Calculated properties

With DFT-PBEsol, we obtain for (0001) cleavage through a layer of interstitial B in hexagonal Co (P63/mmc, no. 194) (4.78 B atoms/nm² (1 per 4 primitive surface cells), charge-neutral supercell, cleaved between atomic layers 1.98 Å apart) (remark: not checked against measurements) a W_sep(with B) − W_sep(pure) per B atom for rigid cleavage of 0.29 eV, an ideal cleavage strength (rigid separation) of 37.9 GPa and a relative change in peak traction with respect to the pure crystal of 4.5 %.